1. Fe2SiO4 in Pnma: r2SCAN+U electrons per atom (filled shells, Fe 3d) 6.2, band centre from the valence band top (filled shells, Fe 3d) -3.44 eV, electrons per atom (filled shells, Si 3p) 0.9, band centre from the valence band top (filled shells, Si 3p) -6.20 eV, electrons per atom (filled shells, O 2p) 5.2, band centre from the valence band top (filled shells, O 2p) -4.68 eV
2. thallium manganese plutonium chloride (TlMnPuCl6) in P-31c: r2SCAN+U electrons per atom (filled shells, Tl 6s) 2.0, band centre from the valence band top (filled shells, Tl 6s) -3.69 eV, electrons per atom (filled shells, Tl 6p) 0.6, electrons per atom (filled shells, Mn 3d) 5.2, band centre from the valence band top (filled shells, Mn 3d) -3.37 eV, electrons per atom (filled shells, Pu 6d) 1.7
3. C18H14N2O2S2 in P21/c: r2SCAN+rVV10 electrons per atom (filled shells, N 2p) 3.5, band centre from the valence band top (filled shells, N 2p) -4.63 eV, electrons per atom (filled shells, S 3p) 3.8, band centre from the valence band top (filled shells, S 3p) -4.25 eV
4. lanthanum tin germanide (LaSn2Ge) in P4/mmm: r²SCAN electrons per atom (filled shells, Sn 5p) 2.3, band centre from the Fermi level (filled shells, Sn 5p) -2.86 eV, electrons per atom (filled shells, Ge 4s) 1.6, band centre from the Fermi level (filled shells, Ge 4s) -7.97 eV, electrons per atom (filled shells, Ge 4p) 2.5, band centre from the Fermi level (filled shells, Ge 4p) -2.40 eV
5. titanium zinc antimonide (Ti12Zn3Sb) in Pmmm: r²SCAN electrons per atom (filled shells, Sb 5p) 3.8, band centre from the Fermi level (filled shells, Sb 5p) -4.20 eV
6. rubidium actinium cobalt oxide (RbAcCoO4) in P2_1/m: r2SCAN+U electrons per atom (filled shells, Rb 4p) 5.9, band centre from the valence band top (filled shells, Rb 4p) -9.54 eV, electrons per atom (filled shells, Co 3d) 6.7, band centre from the valence band top (filled shells, Co 3d) -4.87 eV, electrons per atom (filled shells, Ac 6d) 1.1, band centre from the valence band top (filled shells, Ac 6d) -2.44 eV
7. Na2ThGeS4 in P2/m: r²SCAN electrons per atom (filled shells, Th 6d) 2.3, electrons per atom (filled shells, Th 5f) 0.6, band centre from the valence band top (filled shells, Th 5f) -1.86 eV, electrons per atom (filled shells, Ge 4s) 1.9, band centre from the valence band top (filled shells, Ge 4s) -5.99 eV, electrons per atom (filled shells, Ge 4p) 1.7
8. yttrium magnesium telluride (Y4MgTe5) in I4/m: r2SCAN+rVV10 electrons per atom (filled shells, Y 4d) 2.3, electrons per atom (filled shells, Te 5s) 1.7, band centre from the Fermi level (filled shells, Te 5s) -12.88 eV, electrons per atom (filled shells, Te 5p) 4.7, band centre from the Fermi level (filled shells, Te 5p) -4.54 eV
9. C8H7CuIN3 in P-1: r2SCAN+rVV10 electrons per atom (filled shells, H 1s) 0.6, band centre from the valence band top (filled shells, H 1s) -7.61 eV, electrons per atom (filled shells, I 5p) 5.6, band centre from the valence band top (filled shells, I 5p) -2.30 eV
10. rubidium beryllium oxide (Rb2BeO2) in C2/m: r²SCAN electrons per atom (filled shells, Rb 4p) 5.9, band centre from the valence band top (filled shells, Rb 4p) -10.30 eV, electrons per atom (filled shells, O 2p) 5.2, band centre from the valence band top (filled shells, O 2p) -1.39 eV
11. La3Pt2P4 in C2/m: r²SCAN electrons per atom (filled shells, P 3p) 3.5, band centre from the Fermi level (filled shells, P 3p) -4.39 eV
12. La3As2O7Br in P4_2/mnm: r²SCAN electrons per atom (filled shells, As 4p) 1.8, band centre from the valence band top (filled shells, As 4p) -3.86 eV, electrons per atom (filled shells, O 2p) 4.8, band centre from the valence band top (filled shells, O 2p) -2.97 eV, electrons per atom (filled shells, Br 4p) 5.4, band centre from the valence band top (filled shells, Br 4p) -2.49 eV
13. Pd8AgTe2 in C2/m: r²SCAN electrons per atom (filled shells, Pd 4d) 9.3, band centre from the Fermi level (filled shells, Pd 4d) -2.55 eV, electrons per atom (filled shells, Ag 4d) 9.8, band centre from the Fermi level (filled shells, Ag 4d) -4.12 eV, electrons per atom (filled shells, Te 5s) 1.7, band centre from the Fermi level (filled shells, Te 5s) -12.43 eV
14. intermetallic TiZnSn in Amm2: r²SCAN electrons per atom (filled shells, Sn 5p) 3.3, band centre from the Fermi level (filled shells, Sn 5p) -3.68 eV
15. intermetallic La2YNi2 in Cmmm: r²SCAN electrons per atom (filled shells, La 5d) 2.4, band centre from the Fermi level (filled shells, La 5d) -1.83 eV, electrons per atom (filled shells, La 4f) 0.2, band centre from the Fermi level (filled shells, La 4f) -1.46 eV, electrons per atom (filled shells, Y 4d) 1.9, band centre from the Fermi level (filled shells, Y 4d) -1.16 eV
16. BaMgPdGa2 in Imm2: r²SCAN electrons per atom (filled shells, Ga 4p) 2.7, band centre from the Fermi level (filled shells, Ga 4p) -2.15 eV
17. Sr3La2Co4FeO15 in P1: r2SCAN+U electrons per atom (filled shells, Fe 3d) 5.6, band centre from the Fermi level (filled shells, Fe 3d) -6.13 eV, electrons per atom (filled shells, O 2p) 5.0, band centre from the Fermi level (filled shells, O 2p) -2.86 eV
18. zirconium rhodium arsenide (Zr6RhAs2) in P-62m: r²SCAN electrons per atom (filled shells, As 4p) 3.8, band centre from the Fermi level (filled shells, As 4p) -3.82 eV
19. yttrium zirconium nitride (Y3ZrN4) in Cmmm: r²SCAN electrons per atom (filled shells, Y 4d) 1.5, band centre from the Fermi level (filled shells, Y 4d) -3.71 eV, electrons per atom (filled shells, Zr 4d) 2.2, band centre from the Fermi level (filled shells, Zr 4d) -3.96 eV, electrons per atom (filled shells, N 2p) 4.2, band centre from the Fermi level (filled shells, N 2p) -3.79 eV
20. CsH2F3 in P212121: r²SCAN electrons per atom (filled shells, Cs 5p) 6.0, band centre from the valence band top (filled shells, Cs 5p) -3.67 eV, electrons per atom (filled shells, H 1s) 0.3, band centre from the valence band top (filled shells, H 1s) -4.90 eV, electrons per atom (filled shells, F 2p) 5.7, band centre from the valence band top (filled shells, F 2p) -1.12 eV
21. intermetallic LuOs2Al10 in Cmcm: r²SCAN electrons per atom (filled shells, Lu 5d) 2.3, band centre from the Fermi level (filled shells, Lu 5d) -2.72 eV, electrons per atom (filled shells, Lu 4f) 14, band centre from the Fermi level (filled shells, Lu 4f) -5.15 eV, electrons per atom (filled shells, Os 5d) 7.4, band centre from the Fermi level (filled shells, Os 5d) -2.99 eV
22. lithium uranium sulfide (Li3US4) in P2/c: r²SCAN electrons per atom (filled shells, U 6d) 2.7, electrons per atom (filled shells, U 5f) 2.8, band centre from the valence band top (filled shells, U 5f) -0.91 eV, electrons per atom (filled shells, S 3p) 4.7, band centre from the valence band top (filled shells, S 3p) -1.98 eV
23. Cs5OBrCl2 in Immm: r2SCAN+rVV10 electrons per atom (filled shells, Cl 3p) 5.8, band centre from the valence band top (filled shells, Cl 3p) -4.25 eV
24. TaMoSi in P-62m: r²SCAN electrons per atom (filled shells, Ta 5d) 4.0, band centre from the Fermi level (filled shells, Ta 5d) -2.76 eV, electrons per atom (filled shells, Mo 4d) 5.5, band centre from the Fermi level (filled shells, Mo 4d) -2.41 eV, electrons per atom (filled shells, Si 3p) 2.8, band centre from the Fermi level (filled shells, Si 3p) -3.94 eV